DFT results

Compound  Symmetry  Case  Theory  Remark  Result
Ta  P4<sub>2</sub>/mnm, #136  interstitial nickel diffusion  PBEsol on r2SCAN geometries  not checked against measurements; a lower path may be missing  transition-state solution energy of Ni, highest saddle, vs. elemental bulk Ni 2.41 eV
TiB2  P6/mmm  In migration by the interstitial mechanism  optB86b-vdW on r2SCAN geometries  not checked against measurements; may not be converged with the cell's size  transition-state solution energy of In, highest saddle, vs. elemental bulk In 16.76 eV